formula  space group  method  result
Ba4Mg2O3N2  P-3m1  r2SCAN  bulk modulus B_0 81 GPa
potassium hexafluorotantalate(V)  P2/c  r2SCAN+rVV10  density 4.59 g/cm3; cohesion energy 5.35 eV per atom
aluminium orthophosphate  R-3  r2SCAN+rVV10  calculated minimum direct energy gap 5.95 eV
Bi2PbO4Br2  C2/c  r2SCAN+rVV10  ΔE_f -1.08 eV per atom
FeScIrO6 (iron scandium iridium oxide)  P312  r2SCAN+U  density 6.43 g/cm3; formation energy with respect to competing phases 51 meV atom⁻¹
beta-lithium iron(II) phosphate  -  r2SCAN+U  voltage averaged over the extraction of all lithium 3.30 V
SrCaMo2O6 (strontium calcium molybdenum oxide)  P21/m  r2SCAN+U  net magnetization 0.00 μB/atom
Au2PS2  C2/m  r2SCAN+rVV10  net magnetization 0.00 μB/atom
NaTiSe2 (sodium titanium selenide)  R-3m  r2SCAN+rVV10  ΔE_f -1.40 eV per atom
RbFe2F7 (rubidium iron fluoride)  Pmc21  r2SCAN+U  calculated minimum direct energy gap 3.87 eV
Mg-Zn compound Mg7Zn6  P6/mmm  r2SCAN  calculated band gap 0.00 eV
Co4Sb3As9  R3  PBE  average volume per atom 19.1 Å3/atom
Tl2TcBr6  Fm-3m  r2SCAN  average volume per atom 31.1 Å3/atom
Ba2NdFeO5 (barium neodymium iron oxide)  P21/m  r2SCAN+U  average volume per atom 17.2 Å3/atom
PtIn2Te4 (platinum indium telluride)  I4/m  r2SCAN  net magnetization 0.00 μB/atom
Ba2CrTaO6  Fm-3m  r2SCAN+U  average volume per atom 13.1 Å3/atom